compound, system, functional, result
gaseous Ca(O2CH)⁻, "singlet, anion of: (formato)calcium", ωB97X-D3(BJ), distance from central Ca to ligand O 2.394 Å; angle between two Ca–O bonds 55 °
gaseous Ca(OH)⁺, "singlet, cation of: hydroxocalcium", ωB97X-D3(BJ), d(Ca–O) 1.899 Å